First-principles data

A neutral vacancy on the S sublattice (V_S) in eldfellite (NaFeS₂O₈) (supercell of 36 atoms) was studied in PBEsol+DMFT (remark: not the ground state), where its maximum dynamically screened moment of a d shell in the paramagnetic state equals 4.707 Bohr magnetons and its maximum instantaneous local moment of a d shell equals 4.736 Bohr magnetons. Within N12-SX, the (110) NiTaO₄ surface (I4₁md) (film 7.0 angstroms in thickness) (remark: doubtful: it includes the strain energy of another functional's geometry) is found to have a surface energy σ of 0.99 J/m². Within PBEsol, Sn substituting for Si (site 2 of 3) in Ge2Si3 (I-4m2) (1 in 18) is found to have an energy of substitution of 0.43 eV. Within PBEsol, a (010) film of Nb5Ni (about 13 Å thick ({110} on the underlying cubic axes), with Ti for the outermost Nb) is found to have a nearest-neighbor distance averaged over all atoms of 2.643 angstrom, a distance between the outermost atomic planes of 10.93 angstrom and a distance from a substituted site to the nearest host atom in the film of 2.679 angstrom. Within r2SCAN, K₂AcBiTe₄ (P2/m) is found to have a lattice constant a of 8.162 angstrom, a b-axis length of 4.719 angstrom, a c-axis lattice parameter of 8.674 angstrom, a calculated density of 5.366 g/cc, a nearest-neighbor distance averaged over all atoms of 3.312 angstrom and a β angle of the conventional unit cell of 108.4 °. Within PBEsol, the (112̄0) Hf₂S surface (P3̄m1) (film 8.5 angstroms in thickness) is found to have a near-Fermi-level density of states (DOS, window half-width ≈ 0.2 eV) of 0.619 states/eV per atom. ZrS (P4/nmm) was studied in optB88-vdW, where its near-Fermi-level density of states (DOS, window half-width ≈ 0.4 eV) equals 0.625 states/eV per atom. NaCu₃ZrSe₂S₂ (Cmm2) was studied in HSE06, where its enthalpy of formation equals -0.92 eV per atom. the (110) IrAu₈ surface (I4/mmm) (film 12.2 angstroms in thickness) was studied in HSE06, where its calculated E_gap equals 0.00 eV. the (100) β-WB surface (Cmcm) (film 6.3 angstroms in thickness) was studied in r2SCAN+rVV10, where its electron work function equals 4.88 eV. Within BLYP, ScCu₅Ga₆Si (P1) (intermediate pair) is found to have a near-Fermi-level density of states (DOS, window half-width ≈ 0.4 eV) of 0.275 states/eV per atom. GaSI (Pmn2₁) was studied in r2SCAN+D3(BJ), where its lattice constant a equals 3.818 angstrom, its b-axis length equals 8.993 angstrom, its c-axis lattice parameter equals 5.150 angstrom, its calculated density equals 4.295 g/cc, its nearest-neighbor distance averaged over all atoms equals 2.360 angstrom and its average nearest-neighbor distance around Ga (CN = 4) equals 2.368 angstrom. Measurements on GaSI (phase not stated) find a density of 3.74 g/cm³. the (111) Ba₂Sr₆Au surface (Fm3̄m) (film 21.1 angstroms in thickness) was studied in PBEsol (remark: doubtful), where its near-Fermi-level density of states (DOS, window half-width ≈ 0.2 eV) equals 1.311 states/eV per atom. A (10-10) film of Na₃Sr₃Sb₂Bi (approximately 14 Å thick, indexed in the ordered unit cell, with Ba on the outermost Sr sites) was studied in vdW-DF3-opt1, where its ionisation energy equals 2.68 eV. In₃Al₃SeSTe₄ (Cm) was studied in r2SCAN+D3(BJ), where its enthalpy of formation equals -0.52 eV per atom. Within MACE-MPA-0 (machine-learned potential), a neutral Sc vacancy in ScHf2NiCu2Al3 (Amm2) (36-atom cell, from the pure elements) is found to have a defect formation energy of 3.16 eV. Within LDA, the (010) VMo₂ surface (P2₁/m) (film 10.9 angstroms in thickness) is found to have a near-Fermi-level density of states (DOS, window half-width ≈ 0.2 eV) of 0.907 states/eV per atom. the (010) Sr₃Pd₂Sn₃ surface (C2/m) (film 7.0 angstroms in thickness) was studied in HSE06, where its calculated E_gap equals 0.00 eV. Within MGGAC, a neutral Pt vacancy (next to 8 Al, 1 Ni, 4 Pt and 1 Ru) in RuPt2Ni2Al5 (P4mm) (40-atom cell) is found to have a near-Fermi-level density of states (DOS, window half-width ≈ 0.4 eV) of 0.383 states/eV per atom. Within r2SCAN, a neutral vacancy on the Ta sublattice (V_Ta) in KBaTa₂O₆ (Fm3̄m) (supercell of 30 atoms) is found to have a mean radial displacement of the defect's first coordination shell (positive outward) of 0.124 angstrom and a largest displacement of a host atom of 0.188 angstrom. Within r2SCAN, neutral antisite Cu on the Ni sublattice (Cu_Ni) in HfNiCuIn (P3̄m1) (supercell of 32 atoms) is found to have a near-Fermi-level density of states (DOS, window half-width ≈ 0.4 eV) of 0.467 states/eV per atom. Substitutional Pt on the Rh site (Pt_Rh) in Rh₂AgSn₄ (R3̄m) (1-in-8 replacement) was studied in PBEsol, where its near-Fermi-level density of states (DOS, window half-width ≈ 0.4 eV) equals 0.405 states/eV per atom. Within r2SCAN+SOC, substitutional Sb on the Sn site (Sb_Sn) in Nb₅Sn (C2/m) (1-in-4 replacement) is found to have a near-Fermi-level density of states (DOS, window half-width ≈ 0.4 eV) of 0.802 states/eV per atom. the (110) α-ZrSi surface (film 5.0 angstroms in thickness) was studied in LDA, where its calculated E_gap equals 0.00 eV. When bulk ZrSi (B27, Pnma) is measured, the band gap is 0 eV (metallic, no gap).